DFT results

## CaV0.5Mn0.5O3 in Pnma, randomly mixed alloy
r2SCAN+U results
mean nearest neighbour distances (V–O): 1.91 Å
mean nearest neighbour distances (Mn–O): 1.97 Å

## Ru0.233Rh0.767Al in Pm-3m, random alloy
r2SCAN meta-GGA results
mean nearest neighbour distances (Ru–Al): 2.56 Å
mean nearest neighbour distances (Rh–Al): 2.58 Å

## Pb0.857Cd0.143Se in Fm-3m, randomly mixed alloy
r2SCAN+rVV10 results
mean nearest neighbour distances (Pb–Se): 3.06 Å
mean nearest neighbour distances (Cd–Se): 2.90 Å

## ZnSnAs0.5P1.5 in I-42d, random alloy
r2SCAN+rVV10 results
mean nearest neighbour distances (Zn–As): 2.45 Å
mean nearest neighbour distances (Zn–P): 2.37 Å
mean nearest neighbour distances (Sn–As): 2.59 Å
mean nearest neighbour distances (Sn–P): 2.52 Å

## Sn(Se0.6295Te0.3705)2 in P-3m1, randomly mixed alloy
r2SCAN+rVV10 results
mean nearest neighbour distances (Sn–Se): 2.74 Å
mean nearest neighbour distances (Sn–Te): 2.92 Å

## Al3RuC3 in R-3m, randomly mixed alloy
r2SCAN meta-GGA results
mean nearest neighbour distances (Al–C): 2.06 Å
mean nearest neighbour distances (Ru–C): 2.12 Å

## CdSTe (Te fraction 0.9) in P6_3mc, randomly mixed alloy
r2SCAN+rVV10 results
mean nearest neighbour distances (Cd–S): 2.58 Å
mean nearest neighbour distances (Cd–Te): 2.82 Å

## GdV0.25Ga0.75O3 in Pnma, randomly mixed alloy
r2SCAN+U results
mean nearest neighbour distances (V–O): 2.01 Å
mean nearest neighbour distances (Ga–O): 1.99 Å

## PbSe0.486Po0.514 in Fm-3m, randomly mixed alloy
r2SCAN+rVV10 results
mean nearest neighbour distances (Pb–Se): 3.13 Å
mean nearest neighbour distances (Pb–Po): 3.28 Å

## Sn(S0.9445Te0.0555)2 in P-3m1, randomly mixed alloy
r2SCAN+rVV10 results
mean nearest neighbour distances (Sn–S): 2.58 Å
mean nearest neighbour distances (Sn–Te): 2.85 Å

## SrMo0.5Cr0.5O4 in I4_1/a, randomly mixed alloy
r2SCAN meta-GGA results
mean nearest neighbour distances (Mo–O): 1.77 Å
mean nearest neighbour distances (Cr–O): 1.65 Å

## ZnSe0.964O0.036 in P6_3mc, randomly mixed alloy
r2SCAN meta-GGA results
mean nearest neighbour distances (Zn–Se): 2.45 Å
mean nearest neighbour distances (Zn–O): 2.05 Å

## ZnSn0.375Si0.625As2 in I-42d, randomly mixed alloy
r2SCAN+rVV10 results
mean nearest neighbour distances (Sn–As): 2.59 Å
mean nearest neighbour distances (Si–As): 2.37 Å

## Hf2Si0.75Ga0.25 in I4/mcm, randomly mixed alloy
r2SCAN meta-GGA results
mean nearest neighbour distances (Hf–Si): 2.80 Å
mean nearest neighbour distances (Hf–Ga): 2.82 Å
mean nearest neighbour distances (Si–Si): 2.59 Å
mean nearest neighbour distances (Si–Ga): 2.60 Å
mean nearest neighbour distances (Ga–Ga): 2.61 Å

## Y0.762Hf0.238NiAl in P-62m, randomly mixed alloy
r2SCAN meta-GGA results
mean nearest neighbour distances (Y–Ni): 2.85 Å
mean nearest neighbour distances (Y–Al): 3.12 Å
mean nearest neighbour distances (Hf–Ni): 2.74 Å
mean nearest neighbour distances (Hf–Al): 3.05 Å

## Y0.625Bi0.375VO4 in I4_1/amd, randomly mixed alloy
r2SCAN meta-GGA results
mean nearest neighbour distances (Y–O): 2.38 Å
mean nearest neighbour distances (Bi–O): 2.43 Å

## In0.633Y0.367N in P6_3mc, randomly mixed alloy
r2SCAN meta-GGA results
mean nearest neighbour distances (In–N): 2.18 Å
mean nearest neighbour distances (Y–N): 2.26 Å

## SnSSe (Se fraction 0.25) in Pnma, randomly mixed alloy
r2SCAN+rVV10 results
mean nearest neighbour distances (Sn–S): 2.64 Å
mean nearest neighbour distances (Sn–Se): 2.76 Å

## GdV0.25Fe0.75O3 in Pnma, random alloy
r2SCAN+U results
mean nearest neighbour distances (V–O): 2.01 Å
mean nearest neighbour distances (Fe–O): 2.02 Å

## Zr0.233Y0.767N in Fm-3m, randomly mixed alloy
r2SCAN meta-GGA results
mean nearest neighbour distances (Zr–N): 2.33 Å
mean nearest neighbour distances (Y–N): 2.43 Å

## Ga0.35In0.65TaO4 in P2/c, randomly mixed alloy
r2SCAN meta-GGA results
mean nearest neighbour distances (Ga–O): 2.02 Å
mean nearest neighbour distances (In–O): 2.16 Å

## Sc0.5Zr0.5N in Fm-3m, randomly mixed alloy
r2SCAN meta-GGA results
remark: Its Zr was calculated without spin, though such an ion may have a moment. In our three tests the state with spin was the lower, so these values may be a wrong state's
mean nearest neighbour distances (Sc–N): 2.27 Å
mean nearest neighbour distances (Zr–N): 2.28 Å

## ZnSn0.875Ge0.125P2 in I-42d, randomly mixed alloy
r2SCAN meta-GGA results
mean nearest neighbour distances (Sn–P): 2.52 Å
mean nearest neighbour distances (Ge–P): 2.37 Å

## LaNi0.25Fe0.75O3 in R-3c, randomly mixed alloy
r2SCAN+U results
remark: One of its two starts of the spins gave no result, and may have been far lower, so its energies are only upper limits
mean nearest neighbour distances (Ni–O): 2.02 Å
mean nearest neighbour distances (Fe–O): 2.00 Å